Calculated properties

Hf3CuN4 (No. 221) / r2SCAN / average DOS within approximately ±0.2 eV of the Fermi level 0.279 states/eV per atom
CoFeEuP2 (No. 119) / optB88-vdW+U / average DOS within approximately ±0.2 eV of the Fermi level 0.485 states/eV per atom / spin polarization near the Fermi level 11.87 % / largest single-site spin moment (m_max) 6.729 Bohr magnetons
Al3CoRu2 (No. 164) / r2SCAN / average DOS within approximately ±0.2 eV of the Fermi level 0.630 states/eV per atom / Drude ħω_p (rms average over x, y and z) 5.737 eV / intraband plasma frequency ωp (E ∥ ab) 5.840 eV / c-axis unscreened plasma energy 5.525 eV / product of resistivity and electron mean free path, averaged over directions 9.253 10⁻¹⁶ Ω m² / (ρλ)_ab 9.373 10⁻¹⁶ Ω m²
Al2Y4O (No. 139) / OFR2 (remark: doubtful: the average over energy may be far from the value at the Fermi level itself, and can even change the other way) / average DOS within approximately ±0.2 eV of the Fermi level 0.532 states/eV per atom
GaZr2S4 (No. 10) / optB86b-vdW / average DOS within approximately ±0.2 eV of the Fermi level 0.336 states/eV per atom
RhYC2 (No. 38) / HSE06 / average DOS within approximately ±0.2 eV of the Fermi level 0.133 states/eV per atom
MnW3Ta2 (No. 166), at the lattice parameters of Ta2V3Mn / r²SCAN+rVV10 / average DOS within approximately ±0.2 eV of the Fermi level 1.102 states/eV per atom
CuIr (No. 141), at the lattice parameters of IrRh / r2SCAN / average DOS within approximately ±0.2 eV of the Fermi level 0.970 states/eV per atom / mean Fermi speed 2.842 10⁵ m/s / Drude ħω_p (rms average over x, y and z) 4.395 eV / intraband plasma frequency ωp (E ∥ ab) 4.643 eV / c-axis unscreened plasma energy 3.852 eV / product of resistivity and electron mean free path, averaged over directions 9.787 10⁻¹⁶ Ω m²
InCuIrZr (No. 216) / TM / average DOS within approximately ±0.2 eV of the Fermi level 0.712 states/eV per atom / mean Fermi speed 3.683 10⁵ m/s
Ni3Si (Pm-3m), +2.25% shear strain between [110] and [001] / PBEsol / average DOS within approximately ±0.2 eV of the Fermi level 0.552 states/eV per atom / mean Fermi speed 1.514 10⁵ m/s / strain energy 2.415 meV per atom / shear stress component 3.323 GPa
ZrPt4Sn (F-43m), on the lattice of ZrNi4Sn / LDA (VWN) / average DOS within approximately ±0.2 eV of the Fermi level 0.303 states/eV per atom
RuTiZr (No. 107) / r²SCAN+SOC / average DOS within approximately ±0.2 eV of the Fermi level 0.895 states/eV per atom / mean Fermi speed 3.093 10⁵ m/s
RuMn4Ta (No. 216), biaxial ε∥ = +1%, (111) plane / PBEsol / average DOS within approximately ±0.2 eV of the Fermi level 0.973 states/eV per atom / strain energy 3.953 meV per atom / average in-plane stress (tensile positive) 5.176 GPa
Al3Ni2Co (No. 123) / PBEsol / average DOS within approximately ±0.2 eV of the Fermi level 0.505 states/eV per atom / GH 88.36 GPa / VRH Young's modulus 227.6 GPa / elastic stiffness constant C11 253.4 GPa / elastic stiffness constant C12 135.2 GPa / elastic stiffness constant C13 151.4 GPa
Ti2ZnGa3 (R-3m) / LDA / average DOS within approximately ±0.2 eV of the Fermi level 0.629 states/eV per atom
CuAl (P42/mmc) / AM05 (remark: doubtful) / average DOS within approximately ±0.2 eV of the Fermi level 0.254 states/eV per atom
Pt2Mo-type MoNi2 (Immm), -3% biaxial strain in the (001) plane / r2SCAN / average DOS within approximately ±0.2 eV of the Fermi level 0.627 states/eV per atom / mean Fermi speed 4.070 10⁵ m/s / strain energy 31.76 meV per atom / average in-plane stress (tensile positive) -14.29 GPa
MoRh6Sn (P4/mmm) / r²SCAN+SOC / average DOS within approximately ±0.2 eV of the Fermi level 0.640 states/eV per atom
W4Ni3 (P6/mmm), on the lattice of Ta4Ni3 / HSEsol+SOC / average DOS within approximately ±0.2 eV of the Fermi level 0.591 states/eV per atom
VTa2Si2Ge (No. 65) / LDA / average DOS within approximately ±0.2 eV of the Fermi level 0.548 states/eV per atom
NbHf3CN3 (No. 221) / PBEsol / average DOS within approximately ±0.2 eV of the Fermi level 0.322 states/eV per atom
TiZrTa2N4 (No. 65) / PBEsol (remark: doubtful: the k-mesh, or the interpolation on it, may be too coarse) / average DOS within approximately ±0.2 eV of the Fermi level 0.377 states/eV per atom
alpha-Sn, -3% strain along [110], no Poisson relaxation / v2-sregTM / average DOS within approximately ±0.2 eV of the Fermi level 0.039 states/eV per atom
V2Te (No. 129), at the lattice parameters of Ta2Te / rVV10 / average DOS within approximately ±0.2 eV of the Fermi level 1.235 states/eV per atom